bixbyite diindium trioxide, Mg replacing In paired with Ti replacing In, charge +1, spin 1/2, on the In site with 6 O at a mean 2.18 Å and the In site with 6 O at a mean 2.19 Å, about C1 symmetry, nucleus: In with 6 O at 2.15 to 2.32 Å, 3.65 Å from the atom with the most spin by DD-PBE0 on HSE06 geometries (remark: a lower, rearranged state exists; the isotropic part lacks core polarization) => A$_{iso}$(¹¹⁵In) -20.7 MHz, ¹¹⁵In dipolar hyperfine coupling T (A∥ = A$_{iso}$ + 2T) -0.79 MHz